DFT results

Sr2Mg4Sn3Bi (P-4m2) was studied in DFT-r2SCAN, where its density of states within about 0.4 eV of the Fermi level equals 0.142 states/eV per atom. Within HISS, the V_Au× defect (next to 1 Ag and 6 Ba) in AgAu₂PdBa₆ (R3) (30-atom supercell) is found to have a density of states within about 0.4 eV of the Fermi level of 0.602 states/eV per atom. Within rev-vdW-DF2, the Zn_Si defect (9-fold site) in Rh₃ScSi₇ (R3̄c) (1 out of 28) is found to have a density of states within about 0.4 eV of the Fermi level of 0.151 states/eV per atom. Within DFT-HSE06, the Re_Pt defect (10-fold site) in Pt₃Ge₂ (Cmcm) (16.7% Re doping) is found to have a density of states within about 0.4 eV of the Fermi level of 0.332 states/eV per atom. Within TM, Al₄CuAg₂Ir (P3m1) is found to have a density of states within about 0.4 eV of the Fermi level of 0.250 states/eV per atom. Within optB88-vdW, the V_Ca× defect in cubic Laves phase Rh₂Ca (24-atom supercell) (remark: doubtful: the average over energy may be far from the value at the Fermi level itself, and can even change the other way) is found to have a density of states within about 0.4 eV of the Fermi level of 1.223 states/eV per atom. Ni₂PtSi₃ (R3m) was studied in r2SCAN+SOC, where its density of states within about 0.4 eV of the Fermi level equals 0.394 states/eV per atom. Within DFT-HSE06, Rh₅Mg₂B₄ (Fmmm) is found to have a density of states within about 0.4 eV of the Fermi level of 0.226 states/eV per atom. The Br_Te defect (next to 3 Ti) in TiZrSe₂Te₂ (P3m1) (1 out of 8) was studied in rev-vdW-DF2, where its density of states within about 0.4 eV of the Fermi level equals 0.538 states/eV per atom. Within DFT-PBEsol, the V_Cu× defect in Al₂CuPt₃ (P4/mmm) (24-atom supercell) is found to have a density of states within about 0.4 eV of the Fermi level of 0.308 states/eV per atom. The Hᵢ× defect in NiIr₉Ti₂ (P4/mmm) (48-atom supercell) was studied in DFT-HSE06, where its density of states within about 0.4 eV of the Fermi level equals 0.613 states/eV per atom. Within DFT-HSE06, GaFeGe (Fddd) is found to have a density of states within about 0.4 eV of the Fermi level of 0.306 states/eV per atom, a spin polarisation near the Fermi level of -5.65 % and a largest spin moment on one atom of 2.334 μB. Within DFT-PBEsol, Zn substituting for Al (next to 6 Al and 6 Cr) in HfCrAlC (P-6m2) (1 in 8) is found to have a density of states within about 0.4 eV of the Fermi level of 0.673 states/eV per atom, a spin polarisation near the Fermi level of 16.06 %, a net spin moment of the cell of 8.461 μB and a largest spin moment on one atom of 1.026 μB. The Ga_Si defect (site 1 of 4) in Ge₅Si₄C (Imm2) (1 out of 20) was studied in DFT-PBEsol, where its density of states within about 0.4 eV of the Fermi level equals 0.110 states/eV per atom. Within DFT-r2SCAN, AlPtO₄ (Pmmm) is found to have a density of states within about 0.4 eV of the Fermi level of 0.497 states/eV per atom. In₄Pt₃ (R3̄m) was studied in rVV10, where its density of states within about 0.4 eV of the Fermi level equals 0.424 states/eV per atom. Within HISS, the Al_Co defect (next to 6 Co, 3 Cu and 3 Ni) in CuNiCo₄ (R3) (1 out of 16) (remark: doubtful: the cell isn't fully relaxed) is found to have a density of states within about 0.4 eV of the Fermi level of 0.270 states/eV per atom, a spin polarisation near the Fermi level of -11.76 %, a net spin moment of the cell of 34.14 μB and a largest spin moment on one atom of 2.314 μB. The Ca_Sr defect in SnAl₃Sr₂ (R3̄m) (1 out of 8) was studied in DFT-r2SCAN, where its density of states within about 0.4 eV of the Fermi level equals 0.385 states/eV per atom. MnFe6Pt3Ni4 (P4mm) was studied in OFR2, where its density of states within about 0.4 eV of the Fermi level equals 0.736 states/eV per atom, its spin polarisation near the Fermi level equals -44.95 % and its largest spin moment on one atom equals 3.469 μB. Hf2ZrNbN4 (P-6m2) was studied in HSEsol, where its density of states within about 0.4 eV of the Fermi level equals 0.278 states/eV per atom. Within DFT-HSE06, the V_Mg× defect (14-fold site) in PdMg₂ (I4₁/amd) (48-atom supercell) is found to have a density of states within about 0.4 eV of the Fermi level of 0.325 states/eV per atom. MnCo4In3 (C2/m) was studied in HISS, where its density of states within about 0.4 eV of the Fermi level equals 0.322 states/eV per atom, its spin polarisation near the Fermi level equals -47.79 % and its largest spin moment on one atom equals 4.151 μB. Within DFT (LDA), ScZnMg₁₁ (C2/m) is found to have a density of states within about 0.4 eV of the Fermi level of 0.436 states/eV per atom. PdPt₂Ca₃Sr (R3m) was studied in vdW-DF-C09, where its density of states within about 0.4 eV of the Fermi level equals 0.304 states/eV per atom and its energy of mixing from Ca4Pt2Pd and Sr4Pt2Pd in the R-3m structure equals 0.465 meV/atom.